First-principles data

According to r2SCAN meta-GGA, the 36 Zn atoms in amorphous GaZnO_x (Ga/Zn = 1/1) (pristine, quenched model 4) (remark: not checked against measurements; a learned potential made the glass) has a mean initial-state 1s binding energy of the 27 Zn atoms bound to 4 O minus that of all Zn atoms of 0.05 eV and a mean initial-state 1s binding energy of the 8 Zn atoms bound to 5 O minus that of all Zn atoms of -0.09 eV.